Calculations on the Pt_Ir defect in SrIr₂Zn (space group R3̄m, no. 166) (1 in every 16 substituted) with r²SCAN yield a ΔE_sub of -0.78 eV.